At the CHGNet 0.3.0 (machine-learned potential) level, InGaPSb (Pmm2) (-2.4% biaxial strain in the (001) plane) (remark: doubtful: it relaxed to a cell whose proportions differ from the given one's by over 8%) shows a min. optical phonon freq. at Γ (imag. as negative) of 41.92 cm⁻¹.
According to r²SCAN+rVV10, RuIrGeSi (Pmn2₁) has an electronic DOS in a window of about ±0.2 eV centered on the Fermi energy of 0.260 states/eV per atom.
According to r2SCAN meta-GGA, L12 Ni₃Mn (Pm3̄m) has an incompressibility of 186 GPa.
According to GGA-PBEsol, ZrTiO4 (P21/m) has a conduction-band effective mass of 1.24 m0.
According to GGA-PBEsol, SrBiO₂I (Cmcm) (+0.5% biaxial strain in the (010) plane) has a maximum distance from I to its first-shell neighbors of 4.509 Å and a strain component in the direction normal to (010) of -0.507 %.
According to GGA-PBE, Ag₃Cu₃GaSb (R3m) has an E_form of 0.12 eV atom⁻¹.
According to GGA-PBE, Ta₆Cr₇ (R3̄m) (on the lattice of W6Cr7) has an electronic DOS in a window of about ±0.4 eV centered on the Fermi energy of 0.865 states/eV per atom.
According to GFN1-xTB (tight binding), rocksalt GaN (Fm3̄m) has an incompressibility of 119 GPa. When GaN (Fm-3m) is measured, the bulk modulus is 208 GPa (NaCl type, bulk material, high-pressure phase, high-pressure X-ray diffraction).